Calculated properties

1. α-Al2O3 (R-3c), Cl on O's site next to Zr on Al's site, in its lowest form at each charge: DFT-r2SCAN (remark: not checked against measurements) ΔV_rel (q = +1, E_F = E_V) 22.6 Å3, ΔV_rel (q = +1, E_F = E_C) 30.6 Å3
2. zinc-blende gallium arsenide, silicon atom occupying an arsenic lattice site complexed with a gallium antisite on the arsenic site, lowest-energy structure taken separately for each charge: DFT-HSE06 ΔV_rel (q = -1, E_F = E_V) 6.9 Å3, ΔV_rel (q = -1, E_F = E_C) -11.8 Å3, minimum dE_f/dε over defect orientations for biaxial tensile strain in the (001) plane, q = -1, E_F at the VBM -52 meV/%, largest (most positive) strain derivative of the formation energy among defect orientations, (001) biaxial tension, charge state -1, Fermi level at the valence band maximum -4 meV/%, minimum ∂E_form/∂ε over orientations, uniaxial tension along [110] with lateral relaxation, charge state -1, Fermi level at E_v -47 meV/%, strain coefficient of the formation energy (tension positive) for uniaxial loading along [110] with free lateral relaxation, most positive over orientations, charge -1, Fermi level at E_V 40 meV/%
3. c-silicon, selenium substitutional complexed with an antimony substitutional, lowest-energy structure taken separately for each charge: DFT-HSE06 (remark: the pair may not be bound) ΔV_rel (q = +2, E_F = E_V) 18.0 Å3, ΔV_rel (q = +2, E_F = E_C) 12.3 Å3, gradient of formation energy against tensile biaxial strain, (001) plane, charge +2, p-type limit (E_F at VBM) -139 meV/%, minimum ∂E_form/∂ε over orientations, uniaxial tension along [110] with lateral relaxation, charge state +2, Fermi level at E_v -90 meV/%, strain coefficient of the formation energy (tension positive) for uniaxial loading along [110] with free lateral relaxation, most positive over orientations, charge +2, Fermi level at E_V -39 meV/%
4. 4H-silicon carbide (P6₃mc), scandium atom occupying a silicon lattice site complexed with a boron atom occupying a carbon lattice site, lowest-energy structure taken separately for each charge: DD-r²SCAN (remark: not checked against measurements) ΔV_rel (q = -1, E_F = E_V) 13.6 Å3, ΔV_rel (q = -1, E_F = E_C) 13.1 Å3, gradient of formation energy against tensile biaxial strain, (001) plane, charge -1, p-type limit (E_F at VBM) -343 meV/%, minimum ∂E_form/∂ε over orientations, uniaxial tension along [100] with lateral relaxation, charge state -1, Fermi level at E_v -188 meV/%, strain coefficient of the formation energy (tension positive) for uniaxial loading along [100] with free lateral relaxation, most positive over orientations, charge -1, Fermi level at E_V -112 meV/%
5. beta-Ga2O3 (C2/m), Mg on Ga's site next to Sn on Ga's site, in its lowest form at each charge: HSEsol (remark: not checked against measurements) ΔV_rel (q = +1, E_F = E_V) 9.7 Å3, ΔV_rel (q = +1, E_F = E_C) 16.8 Å3
6. wurtzite BeO (P63mc), Ga on Be's site next to a vacancy of Be, in the lowest form on its migration path: DFT-r2SCAN (remark: a rival form or path lies close; not checked against measurements) ΔV_rel (q = -1, E_F = E_V) 10.5 Å3, ΔV_rel (q = -1, E_F = E_C) 2.6 Å3
7. baddeleyite (zirconia), oxygen monovacancy complexed with a fluorine atom occupying an oxygen lattice site, at the lowest point of the migration energy curve: DFT-PBEsol (remark: a rival form or path lies close; not checked against measurements) ΔV_rel (q = +1, E_F = E_V) -2.9 Å3, ΔV_rel (q = +1, E_F = E_C) -1.9 Å3
8. hafnon (hafnium silicate), yttrium atom occupying a hafnium lattice site complexed with a nitrogen atom occupying an oxygen lattice site, lowest-energy structure taken separately for each charge: DFT-HSE06 (remark: not checked against measurements) Ω_rel at q = 0 11.4 Å3
9. zinc-blende gallium phosphide, cadmium atom occupying a gallium lattice site complexed with a cadmium atom occupying a gallium lattice site, lowest-energy structure taken separately for each charge: DFT-HSE06 (remark: the pair may not be bound; not checked against measurements) ΔV_rel (q = -2, E_F = E_V) 18.5 Å3, ΔV_rel (q = -2, E_F = E_C) 25.0 Å3, minimum dE_f/dε over defect orientations for biaxial tensile strain in the (001) plane, q = -2, E_F at the VBM -121 meV/%, largest (most positive) strain derivative of the formation energy among defect orientations, (001) biaxial tension, charge state -2, Fermi level at the valence band maximum -105 meV/%, minimum ∂E_form/∂ε over orientations, uniaxial tension along [110] with lateral relaxation, charge state -2, Fermi level at E_v -59 meV/%, strain coefficient of the formation energy (tension positive) for uniaxial loading along [110] with free lateral relaxation, most positive over orientations, charge -2, Fermi level at E_V -48 meV/%
10. wurtzite aluminum nitride, sulfur atom occupying a nitrogen lattice site complexed with a germanium atom occupying an aluminum lattice site, lowest-energy structure taken separately for each charge: DFT-r2SCAN (remark: the pair may not be bound; not checked against measurements) ΔV_rel (q = +2, E_F = E_V) 13.6 Å3, ΔV_rel (q = +2, E_F = E_C) 27.1 Å3, gradient of formation energy against tensile biaxial strain, (001) plane, charge +2, p-type limit (E_F at VBM) -70 meV/%, minimum ∂E_form/∂ε over orientations, uniaxial tension along [100] with lateral relaxation, charge state +2, Fermi level at E_v -26 meV/%, strain coefficient of the formation energy (tension positive) for uniaxial loading along [100] with free lateral relaxation, most positive over orientations, charge +2, Fermi level at E_V -23 meV/%